Computed values

Mg$_{3}$As$_{2}$ (I$\bar{4}$2d, No. 122) / r2SCAN+rVV10 / theoretical VBM–CBM gap 1.73 eV; vs experimental value: Mg3As2 (cubic, Ia-3): band gap 2.6 eV
CaSnO$_{3}$ (R3c, No. 161) / r2SCAN, averaged at 300 K / direction-averaged hole mass 2.49 mₑ
GaHF2 (P4/nmm) / HSE06+D3 / ΔE$_{f}$ -1.74 eV per atom
SrIF (Pnma, No. 62) / r2SCAN / electronic dielectric constant 3.21 / lowest optic-mode frequency ω$_{opt}$,min 39 cm-1 / highest phonon frequency 343 cm-1
CaNi$_{2}$Si (P6$_{3}$/mmc, No. 194) / r2SCAN / crystallographic density D$_{x}$ 4.61 g/cm³ / decomposition energy (negative if stable) -29 meV atom⁻¹ / atomization energy per atom 4.56 eV per atom / total DOS at the Fermi energy 0.54 per eV per atom
calcium ferrite-type SrIn$_{2}$O$_{4}$ / an optimally tuned hybrid (PBE-based, with a spin-orbit correction) / theoretical E$_{g}$,dir − E$_{g}$,fund (OT hybrid functional) 0.06 eV
Ca2GaAlSi2 (P-6m2) / isotropic Eliashberg theory in PBEsol / superconducting T$_{c}$ within the isotropic approximation to Eliashberg theory 2.0 K
Rb2PdI6 (I4/mmm) / HSE06 / theoretical VBM–CBM gap 0.82 eV